Simulation summary

At the PBEsol level, Au2GeSe3 [Cc] shows an electron band mass of 0.29 m0. According to LDA, Na2SeO4 [Cmcm] (+0.75% uniaxial strain along [010]) has an electron band mass of 0.52 m0. At the r²SCAN level, SnGeBi4Se8 [R3m] shows an electron band mass of 0.37 m0. According to LMBJ, 4H-GeC (-4.5% [0001] uniaxial strain) has an electron band mass of 0.36 m0. According to SCAN+rVV10, C3H12AlN [R3m] (remark: doubtful) has an electron band mass of 1.69 m0. According to HSE06, YVO4 [I41/amd] (+2% biaxial strain in the (100) plane) has an electron band mass of 1.11 m0. At the TASK level, Si2C3 [C2/m] (+1% [100] uniaxial strain) shows an electron band mass of 0.54 m0. At the r²SCAN level, In2AgLiSe4 [I-4] shows an electron band mass of 0.16 m0. According to r²SCAN, In2BiScO6 [P-6m2] (at the lattice parameters of YBiIn2O6) has an electron band mass of 0.50 m0. According to rVV10, C4H5BrClN3 [P-1] (remark: doubtful) has an electron band mass of 4.08 m0. According to SCAN+rVV10, Mo2CaO4 [I41/amd] has an electron band mass of 0.64 m0. At the r²SCAN level, Mg4SSe3 [Amm2] (ε_biax = +2.4% in the (001) plane) shows an electron band mass of 0.24 m0. According to PBEsol, GaZnAgS3 [Cm] has an electron band mass of 0.14 m0. According to r²SCAN, YbTlO2 [R-3m] has an electron band mass of 0.56 m0. According to PBEsol, CdMg2CaTe3Se [P1] has an electron band mass of 0.30 m0. At the PBEsol level, Hf3Ba4O10 [I4/mmm] (ε = -3% along [001], all other strain components zero) shows an electron band mass of 0.48 m0. According to r²SCAN+D3(BJ), Bi2Si3Se9 [P63/m] has an electron band mass of 0.68 m0. At the r²SCAN level, Li10SiP2Se12 [P42mc] (+1% [100] uniaxial strain) shows an electron band mass of 0.49 m0. According to r²SCAN, La2SiO5 [C2/c] (+3% equibiaxial strain in (001), other strain components zero) has an electron band mass of 0.75 m0. At the r²SCAN+D3(BJ) level, alpha-CF4 [C2/c] (at 4 GPa) shows an electron band mass of 0.65 m0. At the r²SCAN level, AlGa2P2As [Pmm2] shows an electron band mass of 0.33 m0. At the HISS level, monoclinic WO3 [P21/c] shows an electron band mass of 0.45 m0. Experimentally, it has an electron mass of 0.9 m_e (298 K, approximate value). According to r²SCAN+D3(BJ), MgGeO3 [P4mm] has an electron band mass of 0.27 m0. According to r²SCAN, Ca2Cs2AsSb [P4mm] has an electron band mass of 0.34 m0. According to rev-vdW-DF2, I2Br [C2] (+0.5% [100] uniaxial strain) has an electron band mass of 0.69 m0. At the rev-vdW-DF2 level, HfPt2S6 [C2/m] shows an electron band mass of 0.58 m0. At the HSE06 level, NaRb2NF6 [Fm-3m] (at the lattice parameters of Cs2NaNF6) shows an electron band mass of 1.42 m0. According to HISS, CH4N2Se [Pmc21] (+3.6% shear strain between [100] and [001]) has an electron band mass of 1.64 m0. According to r²SCAN, AgLuSe2 [P-421m] has an electron band mass of 0.55 m0. According to HLE17, ZnSr2O2Cl2 [C2/m] has an electron band mass of 0.52 m0. At the mBJ level, CsClF6 [R-3] (remark: doubtful) shows an electron band mass of 5.61 m0. At the AK13 level, C6H6AlIO2 [P-1] (external pressure of 0.5 GPa) (remark: doubtful) shows an electron band mass of 5.73 m0.